- S-for-Si substitution in layer 2 of a-Ti₀.₅₀Si₀.₅₀/Si interface sample 26 (site 2, NN: 1 Ti + 4 Si): r2SCAN volume added by the dopant 4.43 Å³, energy left once the dopant is taken out 0.00088 eV, volume change left once the dopant is taken out, in size 0.24 Å³